Computed values

[r2SCAN+rVV10] free-standing (100) slab of antipolar orthorhombic (Pbca) HfO2 with 3 cation layers, orientation given in the axes of a 10.0 × 5.2 × 5.0 Å cell, both faces clean (remark: not checked against measurements; it may have no barrier to the lower form; only metastable): average Bader charge on the cations of cation plane 1, counting from the surface of higher vacuum energy = 2.55 e, average Bader charge on the cations of cation plane 2, counting from the surface of higher vacuum energy = 2.64 e, average Bader charge on the cations of cation plane 3, counting from the surface of higher vacuum energy = 2.57 e
[r2SCAN+rVV10] vacuum-separated ZrO2 (001) slab containing 5 cation layers and constructed from the monoclinic structure (space group P21/c), clean slab (remark: not checked against measurements): mean cation q_Bader (cation layer 1 from the surface, two-face average) = 2.60 e, mean cation q_Bader (cation layer 2 from the surface, two-face average) = 2.67 e, mean cation q_Bader (cation layer 3 from the surface, two-face average) = 2.67 e